Computed values

We ran rev-vdW-DF2//r²SCAN+rVV10 on the ligand transfer F* + SiH2Cl2 → Cl* + SiH2FCl, which hands Cl to a top Ga atom (originally bonded to 3 F and 2 O) on surface-fluorinated β-Ga$_{2}$O$_{3}$(010), 11.6 F nm⁻² (1.37 nm² cell) (remark: r2SCAN+rVV10 missed its lab check on barriers; a lower path may exist; a more strongly bound state lies off this path; the ligand ends on another atom; the surface is metastable, as it has a lower form) and found that its overall barrier height with desorption, max(E$_{j}$ − E$_{i}$) for state j after state i is 0.07 eV.

When inward diffusion of O at the Mo/Si-terminated tetragonal MoSi$_{2}$(110) surface (1.9 O atoms/nm², from its most stable site on the surface to that up to 2.15 Å deep) is calculated with rev-vdW-DF2 (remark: not checked against measurements), the overall classical barrier height (ZPE excluded) is 2.15 eV, the ZPE correction to the activation energy is -0.02 eV and the pre-exponential factor at 300 °C is 6.5e+12 s⁻¹.

We ran HSE06-D3(BJ)//r²SCAN+rVV10 on the ligand transfer F* + B(CH3)3 → CH3* + BF(CH3)2, which hands CH3 to a top Al atom (originally bonded to 2 O and 2 F) on amorphous Al$_{2}$O$_{3}$ with 7.2 F/nm² (1.11 nm² cell) (remark: r2SCAN+rVV10 missed its lab check on barriers; a more strongly bound state lies off this path; one patch of a glass that a learned potential made; the surface is metastable, as it has a lower form) and found that its overall barrier height with desorption, max(E$_{j}$ − E$_{i}$) for state j after state i is 0.69 eV.

We ran HSE06-D3(BJ)//r²SCAN+rVV10 on the reaction Ge-H* + Hf(NEtMe)4 → Ge-NEtMe* + HfH(NEtMe)3 (ligand's swap with surface hydrogen) on Ge(100)-(2×1)-H with singly H-terminated dimer atoms (1.28 nm² cell) (remark: not checked against measurements) and found that its overall kinetic barrier for reaction and desorption (largest cumulative climb between any state and a later one) is 1.76 eV.

When the ligand transfer F* + Hacac → acac* + HF, which hands acac to a top Al atom (originally bonded to 5 F) on α-AlF3(11-20) (1.39 nm² cell) is calculated with HSE06-D3(BJ)//r²SCAN+rVV10 (remark: r2SCAN+rVV10 missed its lab check on barriers; a lower path may exist; the product has a lower form; the saddle may be that of another motion), the overall barrier height with desorption, max(E$_{j}$ − E$_{i}$) for state j after state i is 1.41 eV.

We ran RPBE//r²SCAN+rVV10 on the etch step *Hf + *OH + HF(g) + HF(g) → *Hf-F + HF(g) + H2O(g) (HF turning OH into H2O, with a second HF as the proton's relay) on hydroxylated monoclinic HfO2(001), with 7.6 bridging OH per nm² (1.06 nm² cell) (remark: not checked against measurements; a better way to the gas may need less; no saddle was found; the barrier from the intact adsorbed state is unknown) and found that its overall barrier height with desorption, max(E$_{j}$ − E$_{i}$) for state j after state i is 0.73 eV.

We ran RPBE//r²SCAN+rVV10 on the etch step *Ti + *I → TiI(g) (the Ti is an adatom, and takes I from the terrace) on Ti(0001) with a terrace I density of 0.8 per nm² (1.19 nm² cell) (remark: not checked against measurements; its electronic state is in doubt; r2SCAN+rVV10's magnetism here may be an artefact; the open-shell product is less sure) and found that its overall barrier height with desorption, max(E$_{j}$ − E$_{i}$) for state j after state i is 4.17 eV.

When the ligand transfer Cl* + Ga(CH3)3 → CH3* + GaCl(CH3)2, which hands CH3 to a top Ni atom (originally bonded to 5 Cl) on NiCl2(10-14) (1.44 nm² cell) is calculated with HSE06-D3(BJ)//r²SCAN+rVV10 (remark: r2SCAN+rVV10 missed its lab check on barriers; a higher saddle may lie on the way; a lower path may exist; its electronic state is in doubt; the product has a lower form; the saddle may be that of another motion), the overall barrier height with desorption, max(E$_{j}$ − E$_{i}$) for state j after state i is 2.24 eV.

We ran RPBE on rescaled rev-vdW-DF2 geometries on inward migration of atomic hydrogen at the (100) surface of tungsten (1.2 H atoms/nm², from its most stable site up to 2.15 Å deep to that 2.15 to 4.3 Å deep) (remark: the same calculation in rev-vdW-DF2 missed its lab check) and found that its overall classical barrier height (ZPE excluded) is 0.41 eV.

When N outdiffusion at Ru(10-15) (stepped surface) (the most weakly bound atom of an adsorbed layer of 9.9 N atoms/nm² (10 per cell), with the others left on the surface, from its most stable site 2.15 to 4.3 Å deep to that up to 2.15 Å deep) is calculated with r²SCAN+rVV10 on rescaled rev-vdW-DF2 geometries (remark: not checked against measurements), the overall classical barrier height (ZPE excluded) is 1.06 eV.

We ran BEEF-vdW on rescaled rev-vdW-DF2 geometries on inward migration of C at the ScSi(010) surface with Sc termination (axes c < a < b, 1.7 C atoms/nm², from its most stable site up to 2.15 Å deep to that 2.15 to 4.3 Å deep) (remark: not checked against measurements; a host atom moved far off its site) and found that its overall classical barrier height (ZPE excluded) is 1.60 eV.

When the ligand transfer F* + HCOOH → HCOO* + HF, which hands HCOO to a top Zr atom (originally bonded to 5 F and 3 O) on fluorinated (-111) surface of monoclinic ZrO$_{2}$ with 18.0 F atoms per nm² (1.33 nm² cell) is calculated with ωB97M-V//r²SCAN+rVV10 (remark: r2SCAN+rVV10 missed its lab check on barriers; the product has a lower form; the starting site has a lower form; the surface is metastable, as it has a lower form), the overall barrier height with desorption, max(E$_{j}$ − E$_{i}$) for state j after state i is 1.38 eV.

When inward diffusion of B at the ferromagnetic Ni(111) surface (2.1 B atoms/nm², from its most stable site up to 2.15 Å deep to that 2.15 to 4.3 Å deep) is calculated with rev-vdW-DF2 (remark: not checked against measurements), the overall classical barrier height (ZPE excluded) is 1.75 eV, the ZPE correction to the activation energy is -0.04 eV and the pre-exponential factor at 300 °C is 1e+13 s⁻¹.

When the reaction Si-H* + Cu(hfac)(vtms) → Si-Cu(vtms)* + Hhfac (ligand exchange on a hydrogen-ended surface; vtms = vinyltrimethylsilane) on Si(100)-2×1 fully terminated by H–Si–Si–H dimers (1.18 nm² cell) is calculated with HSE06-D3(BJ)//r²SCAN+rVV10 (remark: not checked against measurements), the overall kinetic barrier (largest E$_{later}$ − E$_{earlier}$ over all pairs of states, counting desorption) is 1.31 eV.

When the reaction O-H* + O-WCl4* → (O)2WCl3* + HCl (later ligand exchange; following O-H* + WCl5 → O-WCl4* + HCl; the grafted W is bonded to one O and one OH of the surface) on amorphous InGaZnO$_{4}$ with 6.9 OH groups per square nanometer (1.16 nm² cell) is calculated with rev-vdW-DF2//r²SCAN+rVV10 (remark: r2SCAN+rVV10 missed its lab check on barriers; charge probably enters the slab's conduction band, so it's sensitive to the k-mesh and method; may be largely strain; one patch of a glass that a learned potential made; other bonds change too; the reference surface relaxed to a lower form; the saddle covers only part of the step; the starting fragment isn't quite the equation's), the overall kinetic barrier for reaction and desorption (largest cumulative climb between any state and a later one) is 0.76 eV.

We ran r²SCAN+rVV10 on the reaction F* + BF2* → BF3 (ligand's removal by a reducing agent's fragment; following BF3 → BF2* + F*; the grafted B is bonded to three Ta of the surface) on Ta(110) clean surface (1.23 nm² cell) (remark: not checked against measurements; a higher saddle may lie on the way) and found that its overall kinetic barrier for reaction and desorption (largest cumulative climb between any state and a later one) is 1.80 eV.